## rutile HfO2, (001)-plane biaxial strain: +2%
r²SCAN results
lattice strain Δd/d0 of the (001) planes: -1.171 %

## tetragonal BaMgBiF (P4/nmm), (001)-plane biaxial strain: +2%
r²SCAN results
lattice strain Δd/d0 of the (001) planes: -2.430 %

## tetragonal Nb4N5 (I4/m), (001)-plane biaxial strain: +1.6%
r²SCAN results
lattice strain Δd/d0 of the (001) planes: -0.751 %

## CoPd3 (P4/mmm), +1% biaxial strain in the (001) plane
GGA-PBEsol results
lattice strain Δd/d0 of the (001) planes: -1.300 %

## tetragonal PbSiGe6 (I-4), (001)-plane biaxial strain: +2%
r²SCAN results
lattice strain Δd/d0 of the (001) planes: -1.535 %

## tetragonal MgMnCo2 (P4/mmm), (001)-plane biaxial strain: -2.25%
r²SCAN results
lattice strain Δd/d0 of the (001) planes: 2.363 %

## tetragonal BiCuSeO (P4/nmm), (001)-plane biaxial strain: +1.5%
GGA-PBEsol results
lattice strain Δd/d0 of the (001) planes: -1.946 %

## tetragonal Al3NAs2 (I-4m2), (001)-plane biaxial strain: +4.5%
r²SCAN results
lattice strain Δd/d0 of the (001) planes: -5.250 %

## tetragonal Fe5SiAs (P4/mmm), (001)-plane biaxial strain: -3%
GGA-PBEsol results
lattice strain Δd/d0 of the (001) planes: 6.245 %

## tetragonal MgZnO2 (P-4m2), (001)-plane biaxial strain: -3%
r²SCAN results
lattice strain Δd/d0 of the (001) planes: 4.250 %

## tetragonal La3Ga2 (I4/mmm), (001)-plane biaxial strain: -3%
r²SCAN results
lattice strain Δd/d0 of the (001) planes: 5.878 %

## orthorhombic ScNbO4 (Cmc21), (001)-plane biaxial strain: +0.8%
HSE results
lattice strain Δd/d0 of the (001) planes: -0.384 %